Simulation summary

| compound | space group | case | method | remark | result | observed |
|---|---|---|---|---|---|---|
| tetragonal NbTiSr2O6 | I4/m | lanthanum replacing strontium, site fraction 1/6 | GGA-PBEsol | - | length of lattice vector a 5.576 angstrom; lattice parameter c 7.956 angstrom; average nearest-neighbor distance at the 12-coordinate dopant site 2.774 angstrom; volumetric strain based on volume per atom 0.214 % | - |
| trigonal MnCdTe2 | P312 | - | GGA-PBE | not the ground state | length of lattice vector a 7.367 angstrom; lattice parameter c 6.877 angstrom; D_calc 6.513 g/cm^3; mean nearest-neighbour (NN) spacing 2.945 angstrom; mean Cd–neighbor distance (6 nearest neighbors) 3.063 angstrom | - |
| cubic LaB6 | Pm-3m | - | r²SCAN | - | length of lattice vector a 4.152 angstrom; D_calc 4.726 g/cm^3; mean nearest-neighbour (NN) spacing 1.859 angstrom; mean La–neighbor distance (24 nearest neighbors) 3.051 angstrom | a = 4.145 Å, density = 4.6 g/cm³ |
| MgZn4O5 | Cm | - | GGA-PBEsol | - | length of lattice vector a 10.67 angstrom; b 3.228 angstrom; lattice parameter c 7.877 angstrom; D_calc 5.154 g/cm^3; mean nearest-neighbour (NN) spacing 1.966 angstrom; lattice parameter β (conventional cell) 119.7 degrees | - |
| hexagonal ordered InGa0.5Al0.5O3 | P-6m2 | cadmium replacing indium, site fraction 1/6 | GGA-PBE | - | length of lattice vector a 3.340 angstrom; lattice parameter c 12.13 angstrom; average nearest-neighbor distance at the 6-coordinate dopant site 2.302 angstrom; volumetric strain based on volume per atom 0.763 % | - |
| monoclinic Nb2Ta2HfC5 | Cm | - | GGA-PBEsol | - | length of lattice vector a 9.999 angstrom; b 4.476 angstrom; lattice parameter c 7.070 angstrom; D_calc 11.67 g/cm^3; mean nearest-neighbour (NN) spacing 2.221 angstrom; lattice parameter β (conventional cell) 135.0 degrees | - |
| tetragonal SnHfSi2O8 | I-4m2 | gallium replacing silicon (site 1 of 2), site fraction 1/6 | GGA-PBEsol | - | length of lattice vector a 6.541 angstrom; lattice parameter c 6.120 angstrom; average nearest-neighbor distance at the 4-coordinate dopant site 1.808 angstrom; volumetric strain based on volume per atom 1.749 % | - |
| orthorhombic GeHf2O6 | C222 | - | GGA-PBE | - | length of lattice vector a 6.039 angstrom; b 10.12 angstrom; lattice parameter c 6.531 angstrom | - |
| orthorhombic Ta2O5 | Cmmm | germanium replacing tantalum, 1-in-12 doping, with +0.8% equibiaxial strain parallel to (001) | GGA-PBEsol | - | length of lattice vector a 3.870 angstrom; b 13.11 angstrom; lattice parameter c 3.832 angstrom; average nearest-neighbor distance at the 6-coordinate dopant site 1.945 angstrom; volumetric strain based on volume per atom -0.647 % | - |
| NbS2 | - | sheet | GGA-PBEsol | - | length of lattice vector a 3.328 angstrom; mean nearest-neighbour (NN) spacing 2.462 angstrom; thickness between the outermost atoms 3.080 angstrom; mean Nb–neighbor distance (6 nearest neighbors) 2.462 angstrom | - |
| rhombohedral AlTiO3 | R3c | - | GGA-PBEsol | - | length of lattice vector a 4.959 angstrom; lattice parameter c 13.33 angstrom; D_calc 4.311 g/cm^3; mean nearest-neighbour (NN) spacing 1.898 angstrom; shortest interatomic contact 1.872 angstrom | - |
| hexagonal antiperovskite Ba3NSb | P63/mmc | - | GGA-PBE | - | length of lattice vector a 7.624 angstrom; D_calc 5.396 g/cm^3; mean Sb–neighbor distance (12 nearest neighbors) 3.939 angstrom | a = 7.534, c = 6.643 Å (2H, BaNiO3 type) |
| hexagonal VMo2WSe8 | P-6m2 | - | PBE+D3(BJ) | - | length of lattice vector a 3.282 angstrom; lattice parameter c 25.26 angstrom | - |
| MnFeP2Te6 | R3 | - | rVV10 | doubtful | length of lattice vector a 7.008 angstrom; lattice parameter c 18.33 angstrom; D_calc 5.997 g/cm^3; mean nearest-neighbour (NN) spacing 2.539 angstrom; average spacing between adjacent layers 6.109 angstrom | - |
| zincblende BP | F-43m | beryllium replacing boron, site fraction 1/27 | GGA-PBE | - | length of lattice vector a 4.562 angstrom; average nearest-neighbor distance at the 4-coordinate dopant site 2.044 angstrom; volumetric strain based on volume per atom 0.883 % | - |
| tetragonal ordered Nb0.5Ta0.5C | P4/mmm | - | GGA-PBEsol | - | length of lattice vector a 3.146 angstrom; lattice parameter c 4.431 angstrom; D_calc 11.28 g/cm^3; mean nearest-neighbour (NN) spacing 2.216 angstrom; shortest interatomic contact 2.216 angstrom | - |
| rhombohedral ordered Mg0.5Cd0.5SnO3 | R3 | indium replacing cadmium, site fraction 1/4 | GGA-PBEsol | - | length of lattice vector a 5.413 angstrom; lattice parameter c 14.42 angstrom; average nearest-neighbor distance at the 6-coordinate dopant site 2.237 angstrom; volumetric strain based on volume per atom 0.555 % | - |
| trigonal TaSiC2 | P3m1 | - | GGA-PBE | - | length of lattice vector a 3.217 angstrom; lattice parameter c 5.551 angstrom | - |
| Na2H6SeSO10 | P1 | Hg substituting for Na (site 1 of 2), 1 in 4 | r²SCAN | - | length of lattice vector a 5.637 angstrom; b 5.689 angstrom; lattice parameter c 8.182 angstrom; average nearest-neighbor distance at the 6-coordinate dopant site 2.670 angstrom; volumetric strain based on volume per atom 4.718 % | - |
| trigonal Nb3Ta2Ti3C4 | P3m1 | chlorine replacing carbon (site 1 of 4), dopant: Cl, 25% | GGA-PBEsol | - | length of lattice vector a 3.035 angstrom; lattice parameter c 21.87 angstrom; average nearest-neighbor distance at the 6-coordinate dopant site 2.762 angstrom; volumetric strain based on volume per atom 9.169 % | - |
| Sc2Ge2S5 | - | sheet | GGA-PBEsol | - | length of lattice vector a 3.726 angstrom; thickness between the outermost atoms 12.02 angstrom | - |
| 1T-SnSe2 | P-3m1 | - | PBE+D3(BJ) | - | length of lattice vector a 3.840 angstrom; lattice parameter c 5.990 angstrom; D_calc 6.007 g/cm^3; mean nearest-neighbour (NN) spacing 2.730 angstrom; average spacing between adjacent layers 5.990 angstrom | a = 3.81, c = 6.14 Å (single crystal), density = 6.01 g/cm³ (trigonal) |
| orthorhombic ScMgB4 | Pmmm | - | GGA-PBEsol | - | length of lattice vector a 3.109 angstrom; b 3.498 angstrom; lattice parameter c 5.319 angstrom | - |
| W2Mo | P-3m1 | - | GGA-PBEsol | - | length of lattice vector a 4.451 angstrom; lattice parameter c 2.724 angstrom; D_calc 16.47 g/cm^3; mean nearest-neighbour (NN) spacing 2.724 angstrom; shortest interatomic contact 2.724 angstrom | - |